Calculated properties

Task: estimate the HSE06 result for interstitial H next to interstitial H in α-quartz GeO2 (space group P3121) (charge +1, spin 1/2, about C1 symmetry, nucleus: Ge with 4 O at 1.73 to 1.74 Å, 3.3 Å from the atom with the most spin) (remark: this charge is never the stable one; the isotropic part lacks core polarization).
Answer: principal ⁷³Ge hyperfine value (smallest in size) -29.2 MHz, principal ⁷³Ge hyperfine value (middle in size) -29.3 MHz and principal ⁷³Ge hyperfine value (largest in size) -32.9 MHz

Task: estimate the HSE06 result for a carbon–vacancy defect pair (C_{Ge}–Va_{Ge}) in diamond-cubic Ge (at the measured lattice, charge -1, spin 1/2, about Cs symmetry, nucleus: Ge with 4 Ge at 2.44 to 2.48 Å, 3.55 Å from the atom with the most spin, mean of 2 alike) (remark: sensitive to the k-mesh; rough, as it's sensitive to the k-mesh; the isotropic part lacks core polarization).
Answer: principal ⁷³Ge hyperfine value (smallest in size) -11.8 MHz, principal ⁷³Ge hyperfine value (middle in size) -12.1 MHz and principal ⁷³Ge hyperfine value (largest in size) -20.6 MHz